Compound; Space group; Case; Theory; Result
orthorhombic HfTaAl2; Cmmm; -; hybrid DFT (HSE06); "density of states within about 0.2 eV of the Fermi level 0.452 states/eV per atom; mean Fermi velocity 5.828 10⁵ m/s"
trigonal Au2In3; P-3m1; on the lattice of Ir2In3; hybrid DFT (HSE06); density of states within about 0.2 eV of the Fermi level 0.273 states/eV per atom